Computed values

crystal; system; functional; remark; impurity segregation energy from the most stable site in the molybdenum bulk (negative if the impurity is bound) [eV]
interstitial O at the asymmetric 52.2° grain boundary (3 -4 0)/(2 -11 10) (Σ75) in bcc Mo; site ranked 2 of 142 from the most stable by a learned potential, 0.67 solute atoms per nm²; RPBE; not checked against measurements; -2.46